Simulation summary

Zr2Ni2GaSb [I-42d] by DFT-HSE06 -> calculated smallest direct gap 0.707 eV, hole mass (harmonic mean over directions) 0.603 m_e